Computed values

| Formula | System | Method | Remark | Activation barrier from the adsorbed reactant [eV] |
|---|---|---|---|---|
| reaction Mo((CH3)3CN)(N(CH3)2)* → Mo(N(CH3)2)* + (CH3)3CN* on Si-terminated hexagonal MoSi2(10-11) | - | rev-vdW-DF2 | this method missed its lab check; the saddle has no imaginary mode on a rigid slab | 0.27 |
| dissociative splitting of P2(ads) to 2 P(ads) over Al-terminated RuAl (100) | - | RPBE//rev-vdW-DF2 | - | 0.14 |
| I dissociation step SiI2OC(CH3)(CHC(CH3)(O))(ad) → SiIOC(CH3)(CHC(CH3)(O))(ad) + I(ad) on the Si-terminated PtSi(011) slab (bulk cell with b < a < c) | - | rev-vdW-DF2 | this method missed its lab check | 0.17 |
| c-C5(ads) → CCCCC(ads) on Ru(10-15) | ring-C5: a ring of bare carbon atoms | optB88-vdW//rev-vdW-DF2 | the same calculation in rev-vdW-DF2 missed its lab check | 0.19 |